Calculated properties

1. wurtzite AlN in P63mc, hexagonal, Zr_Al-H_i associate, charge -1, spin 1/2, about Cs symmetry, nucleus: N with 3 Al at 1.81 to 1.90 Å and 1 Zr at 2.09 Å, 2.09 Å from the atom with the most spin, mean of 2 alike: PBEsol on HSE06 geometries ¹⁴N isotropic hyperfine coupling constant 4.79 MHz, axial part b of the ¹⁴N hyperfine interaction (A∥ = a_iso + 2b) 1.50 MHz, ¹⁴N nuclear quadrupole coupling constant -0.78 MHz, Voronoi atomic spin population ρ 0.042 electrons
2. wurtzite GaN in P63mc, hexagonal, In_Ga-V_Ga associate, charge -1, spin 1, about Cs symmetry, nucleus: N with 2 Ga at 1.85 Å and 1 In at 2.04 Å, 3.3 Å from the atom with the most spin: PBEsol on HSE06 geometries ¹⁴N isotropic hyperfine coupling constant 8.47 MHz, axial part b of the ¹⁴N hyperfine interaction (A∥ = a_iso + 2b) 4.18 MHz, ¹⁴N nuclear quadrupole coupling constant -1.12 MHz, Voronoi atomic spin population ρ 0.198 electrons
3. c-BN, Co_B defect, charge +1, spin 1/2, about Cs symmetry, nucleus: N with 4 B at 1.54 to 1.57 Å, 3.97 Å from the atom with the most spin: PBEsol on HSE06 geometries ¹⁴N isotropic hyperfine coupling constant 4.68 MHz, axial part b of the ¹⁴N hyperfine interaction (A∥ = a_iso + 2b) 1.15 MHz, ¹⁴N nuclear quadrupole coupling constant -0.26 MHz, Voronoi atomic spin population ρ 0.018 electrons
4. β-Si3N4 in P63/m, C on Si's site next to Hf on Si's site, charge -3, spin 1/2, about C1 symmetry, nucleus: N with 3 Si at 1.69 to 1.81 Å, 2.67 Å from the atom with the most spin: HSE06 ¹⁴N isotropic hyperfine coupling constant 13.6 MHz, axial part b of the ¹⁴N hyperfine interaction (A∥ = a_iso + 2b) 1.37 MHz, ¹⁴N nuclear quadrupole coupling constant -2.20 MHz, η_Q 0.01, Voronoi atomic spin population ρ 0.030 electrons, l = 0 projected spin population in the atom's PAW sphere 0.004 electrons